Task: estimate the ωB97M-V/SMD//B3LYP-D4 result for aqueous Si-C hydrolysis of low-k OSG (cluster model Si(CH₃)₃-CH₃) (3 further explicit waters, in pure water, dissociative path) (remark: this method missed its lab check).
Answer: Gibbs energy of the reactant complex relative to the separated reactants (25 °C) 21.8 kJ/mol, Gibbs energy of the first transition state relative to the separated reactants (Si-C breaks and H transfer, 25 °C) 216.9 kJ/mol, Gibbs energy of the intermediate relative to the separated reactants (with the bond broken and nothing in its place, 25 °C) 207.6 kJ/mol and Gibbs energy of the product complex relative to the separated reactants (25 °C) -75.3 kJ/mol

Task: estimate the RPBE ΔSCF on r2SCAN+rVV10 geometries result for a C atom (in CH3; bonded to 3 H, and to 3 W of the surface) of reacted AlMe2(OiPr) (split into C4H10AlO (on W) and CH3 (on W)) on W(110) (clean surface) (θ = 0.88 nm⁻²) (remark: not checked against measurements; other products may be lower).
Answer: core-level C 1s binding-energy shift (relative to C bonded to 3 H and Al in gaseous AlMe2(OiPr), after adding the adsorbate-free surface's work function) -0.38 eV

Q: What does PBE0-D3(BJ)//ωB97X-D3(BJ) give for a ligand-transfer intermediate in the gas-phase reaction RuCl₂(CO)₃ + AlH₃ → RuHCl(CO)₃ + AlH₂Cl (on the singlet surface, new bonds made with the old ones still present) (remark: not checked against measurements)?
A: The enthalpy at 298 K relative to the separated reactants is -241.7 kJ/mol.

Task: estimate the DD-RSH-CAM result for the Mo_B defect in h-boron nitride in P6₃/mmc.
Answer: distance from the Mo atom to its nearest neighbour, N (charge -1) 1.96 Å, displacement of the Mo atom from the lattice site (charge -1) 1.38 Å, distance from the Mo atom to its nearest neighbour, N (charge -2) 2.02 Å and displacement of the Mo atom from the lattice site (charge -2) 1.44 Å

Task: estimate the LC-ωPBE-D3(BJ)/SMD//B3LYP-D4 with no outer waters and a literature proton hydration energy result for the acid dissociation [Ta(C₃H₂O₄)(OH)₃(H₂O)] ⇌ [TaO(C₃H₂O₄)(OH)₂(H₂O)]⁻ + H⁺ in water (ligand, in any protonation state: malonate) (remark: the same calculation in ωB97M-V/SMD missed its lab check; the method's mean absolute error on like measurements is 4.1 log units).
Answer: pKa at 25 °C 3.9

Task: estimate the r2SCAN+rVV10//rev-vdW-DF2 result for the reaction ZrBr3* → ZrBr2* + Br* on Si-terminated ZrSi2(021) (axes c < a < b) (remark: the same calculation in rev-vdW-DF2 missed its lab check).
Answer: activation barrier from the adsorbed reactant 0.77 eV

Q: What does HSE06 on r2SCAN geometries give for a Zn atom (bonded to 4 O; 3.16 Å from the defect) at an O vacancy holding two H (charge 0; as two H on metals; the missing O was bonded to 3 In; nearest metals In at 2.0 Å, In at 2.4 Å, In at 2.5 Å, In at 2.6 Å and In at 3.1 Å) in amorphous indium gallium zinc oxide with an atomic ratio of In:Ga:Zn = 5:1:6 (remark: such values missed their lab check; a learned potential made the glass; includes a lasting rearrangement of the glass)?
A: The quadrupole coupling C_Q of ⁶⁷Zn is -11.5 MHz.

Task: estimate the r2SCAN result for polar orthorhombic ZrO₂ (space group Pca2₁) (polar-phase (111) in-plane lattice, ε_∥ = +2%, this phase in its lowest-energy epitaxial orientation) (remark: not checked against measurements).
Answer: computed band gap 4.4 eV

Task: estimate the r2SCAN+rVV10 result for perovskite CaTiO3 with 2 Al for Ti and 1 O vacancy in 8 formula units (lowest arrangement found, stress-free, space group P1, pseudocubic axes a ≤ b ≤ c) (remark: not checked against measurements; includes local shifts around the defects).
Answer: mean polar displacement of Ti along a 0.019 Å, mean polar displacement of Ti along b 0.004 Å and mean polar displacement of Ti along c 0.010 Å

Q: What does ωB97M-V/SMD//B3LYP-D4 give for the second intermediate in the aqueous cleavage of the Si-N bond of Si(OH)3-NHSiH3 (a cluster model of silicon nitride) by H2O2 (keeping its O-O bond) (3 further explicit waters, etchant at 1 mol/L, associative path; at this point: adduct)?
A: The Si-N Wiberg bond order (bond to the leaving group) is 0.40, the intrinsic atomic orbital charge on the central Si is 1.85 e and the intrinsic atomic orbital charge on the leaving N is -0.94 e.

Task: estimate the CCSD(T)//ωB97X-D3(BJ) result for the gas-phase ion-pair formation e⁻ + PhCN → C7H4N⁺ (SMILES N#Cc1[c]cccc1) + H⁻ + e⁻ (parent molecule: benzonitrile) (remark: not checked against measurements).
Answer: thermochemical threshold energy at 0 K 13.19 eV

Q: What does r2SCAN ΔSCF on r2SCAN+rVV10 geometries give for an O atom (bonded to H and C, and to Co of the surface) of intact adsorbed EtOH on Co(0001) (clean surface) (θ = 1.19 nm⁻²)?
A: The core-level O 1s binding energy (from the Fermi level, calibrated to one measured line) is 533.07 eV.

Q: What does PBEsol give for the band of the Si-H stretch of SiH bonded to three C (one mode per cell) at the reacting site before the step H* + H* → H2(g) (at an atom of a step's edge and the lower terrace's nearest (C-H and Si-H); with very narrow terraces) on H-covered 4H-SiC(0001) with bilayer steps (2.6 nm² cell)?
A: The mean length of the stretching bonds is 1.507 Å.

Task: estimate the RPBE result for Zn at the (20-21)[1-210] symmetric tilt grain boundary in hcp Ru (one solute atom per 0.72 nm²) (remark: only its sign in r2SCAN was checked against measurements).
Answer: Rice-Wang change in the work of separation per solute atom (negative if embrittling) (solute at its most stable site on either fracture surface) -0.80 eV

Q: What does LAK ΔSCF on r2SCAN geometries give for an N atom (bonded to 5 Ti at 2.11 to 2.16 Å; in the electrode's outer plane) in a stack of amorphous Ta2O5 between TiN(001) electrodes with 5.2 more O per nm² (remark: atoms' shifts narrowly missed their lab check; one small model of the interface)?
A: The core-level N 1s binding energy (from the Fermi level, calibrated to one measured line) is 396.35 eV and the core-level N 1s binding-energy shift (relative to the mean line inside the electrode) is -0.86 eV.

Q: What does r2SCAN + T-matrix and Boltzmann transport give for the S_N defect in wurtzite gallium(III) nitride in P6₃mc (q = +1, defect density 1×10²⁰ cm⁻³, RTA at 300 K, without phonon-carrier scattering) (remark: this method missed its lab check on dopants that give free carriers; the defect's scattering is probably a little low)?
A: The phonon frequency (below which 50% of the heat is carried) is 2.4 THz and the phonon mean free path (below which 50% of the heat is carried) is 740 nm.

Q: What does rev-vdW-DF2 give for an adlayer of atomic H on Si-terminated CoSi2(111) (1.12 nm² cell)?
A: The work function (0.9 per nm²) is 5.08 eV, the mean Bader charge per adsorbate (0.9 per nm²) is -0.40 e, the work function (2.7 per nm²) is 4.91 eV, the mean Bader charge per adsorbate (2.7 per nm²) is -0.43 e, the work function (5.4 per nm²) is 4.60 eV and the mean Bader charge per adsorbate (5.4 per nm²) is -0.43 e.

Task: estimate the r2SCAN+rVV10//rev-vdW-DF2 result for solid W(iPr-amd)(C5Me5)(NtBu) (molecular crystal, space group Pnma, 4 formula units per primitive cell) (remark: the same calculation in rev-vdW-DF2 missed its lab check on differences between like compounds).
Answer: static sublimation energy (no vibrations) 134.1 kJ/mol and sublimation enthalpy at 298 K (estimated as the static energy minus 2RT) 129.1 kJ/mol

Q: What does r2SCAN+rVV10 give for Al/Cu(111) (single adatom, B step, triangular microfacet) (remark: this method missed its lab check on metal adatoms; the adatom is metastable, as it's lower once it enters or rearranges the surface)?
A: The adsorption energy at the step's foot, from the free atom (negative if bound) is -4.278 eV.

Q: What does transition-state theory on optB88-vdW//r2SCAN+rVV10 give for the reaction Ru(EtCp)2 → C14H17Ru* + H* (by C-H scission, on the surface's metal atoms; Ru(EtCp)2 = bis(ethylcyclopentadienyl)ruthenium) at a full inhibitor layer of isopropanol (bound by iPrOH → C3H7O* + ½ H2; 5.0 per nm²), less one molecule per cell, on pristine (100) surface of TiN (at a gas pressure of 10 Pa, in a 1.78 nm² simulation cell) (remark: not checked against measurements; assumes that the H is carried off; with estimated vibrations)?
A: The log10 of the net rate per site in s⁻¹, ignoring competing reactions (150 °C) is -14.9, the log10 of the net rate per site in s⁻¹, ignoring competing reactions (250 °C) is -12.2 and the log10 of the net rate per site in s⁻¹, ignoring competing reactions (350 °C) is -10.4.

Task: estimate the scalar-relativistic CCSD(T) result for an isolated neutral Be–Cl atom pair (state: lowest found, energy reference: free atoms) (remark: not checked against measurements).
Answer: interaction energy (0.7 Å apart) 84.42 eV, interaction energy (0.8 Å apart) 56.55 eV, interaction energy (0.9 Å apart) 36.75 eV, interaction energy (1 Å apart) 22.42 eV, interaction energy (1.1 Å apart) 12.50 eV and interaction energy (1.2 Å apart) 5.916 eV

Q: What does ωB97M-V/C-PCM//B3LYP-D4 give for Si-Si bond cleavage in SiH₂(OH)-SiF₃ (a cluster model of silicon) by F⁻ in aqueous solution (3 additional explicit water molecules, 1 M etchant, associative mechanism) (remark: this method missed its lab check)?
A: The Gibbs energy of the fourth transition state relative to the separated reactants (Si-O forms and H transfer, 25 °C) is -8.1 kJ/mol and the Gibbs energy of the product complex relative to the separated reactants (25 °C) is -77.3 kJ/mol.

Task: estimate the r2SCAN result for hydrogen interstitial (H_i) in a-InGaZnO₄ quenched at a rate of 3 K/ps (q = -1, d(H–Zn) = 1.62 Å, 1.69 Å, d_min(H···O) = 2.44 Å) (remark: a learned potential made the glass; this method's wavenumbers just missed their lab check).
Answer: highest harmonic wavenumber of H 1575 cm-1 and Bader charge of H -0.41 e

Task: estimate the LDA result for wurtzite AlN containing 4.17 at.% boron relative to total cations ((0001) thin film under +2% biaxial strain, one quasirandom Al₄₆B₂N₄₈ supercell) (remark: not checked against measurements).
Answer: longitudinal sound speed along c at open circuit 10.58 km/s

Task: estimate the HSE06 result for the Ru_Ga defect in zincblende gallium(III) phosphide (spin magnetic moments of 2 and 3 μB in charge states -1 and -2, respectively) (remark: the spin is unsure; such values missed their lab check).
Answer: emission width at 0 K (electron capture at charge -1) 0.14 eV and emission width at 0 K (hole capture at charge -2) 0.15 eV

Task: estimate the PBEsol result for the band of the Zn-O stretch of O bonded to Mo and Zn (mixed with the skeletal bend at Mo bonded to Cl and four O; one mode per cell) at the reacting site after the step O-H* + MoO2Cl2 → O-MoO2Cl* + HCl on hydroxylated (0001)-oriented wurtzite ZnO surface with 5.6 × 10¹⁴ bridging OH/cm² (cell area 1.1 nm²) (remark: the slab has an unscreened polarization field; the product may have lower forms).
Answer: mean length of the stretching bonds 1.969 Å

Task: estimate the HSE06 + Boltzmann transport with a constant mean free path result for CsCl-type MgRh (r2SCAN-relaxed structure) (remark: not checked against measurements).
Answer: transverse orbital magnetoresistance Δρ/ρ (averaged over three axes, with field times mean free path at 100 T nm) 0.32 %, transverse orbital magnetoresistance Δρ/ρ (averaged over three axes, with field times mean free path at 1000 T nm) 16 %, longitudinal orbital magnetoresistance Δρ/ρ (averaged over three axes, with field times mean free path at 100 T nm) 0.055 % and longitudinal orbital magnetoresistance Δρ/ρ (averaged over three axes, with field times mean free path at 1000 T nm) 1.8 %

Task: estimate the r2SCAN-D4//PBE0-D3(BJ) result for the gas-phase reaction Zn(OMe)2 + H2O → Zn(OH)(OMe) + MeOH (remark: not checked against measurements).
Answer: reaction enthalpy at 298 K -6.6 kJ/mol

Task: estimate the DD-PBE0 result for the +2 charge state of the peroxide created when holes self-trap in amorphous 2:3:1 In-Ga-Zn oxide (on atoms up to a few Å from a valence-band-edge O atom initially bound to Ga at 1.86 Å, Zn at 1.88 Å and In at 2.06 Å) (remark: a learned potential made the glass; not checked against measurements, and a related check on crystals missed; one site in one model; includes a lasting rearrangement of the glass).
Answer: transition level below conduction band (+2/0) 2.35 eV and transition level above valence band (+2/0) 1.27 eV

Q: What does PBE0-D3(BJ)//ωB97X-D3(BJ) give for the gas-phase dissociation BiPh2 → BiPh + Ph (remark: not checked against measurements)?
A: The bond dissociation energy at 0 K is 2.21 eV.

Task: estimate the PBEsol + non-self-consistent spin-orbit coupling on rescaled r2SCAN geometries result for a free-standing 1.18 nm diameter [0001] nanowire of MoP in P-6m2 (24 atoms per repeat, as Mo12P12, 300 K, current along the wire) (remark: not checked against measurements).
Answer: ballistic conductance (Fermi level shifted by -0.2 eV) 12.6 G₀, ballistic conductance (Fermi level shifted by -0.1 eV) 9.78 G₀, ballistic conductance (Fermi level shifted by +0.1 eV) 9.66 G₀ and ballistic conductance (Fermi level shifted by +0.2 eV) 10.3 G₀

Q: What does r2SCAN give for an O atom (bonded to 1 In, 1 Ga and 2 Zn; 2.87 Å from the defect) at an O vacancy (charge +2; the missing O was bonded to 2 In, 1 Ga and 1 Zn; nearest metals Zn at 1.9 Å, Ga at 2.0 Å, In at 2.4 Å, In at 2.6 Å and Ga at 3.3 Å) in amorphous indium gallium zinc oxide with an atomic ratio of In:Ga:Zn = 2:1:2 (remark: not checked against measurements; a learned potential made the glass; without the cell's charged background, about 0.2 eV higher per unit of positive charge; with the core hole its sign may differ)?
A: The initial-state O 1s binding-energy shift (relative to its element's mean in the defect-free film) is 0.24 eV and the initial-state O 1s binding-energy shift (relative to the same atom without the defect) is 0.00 eV.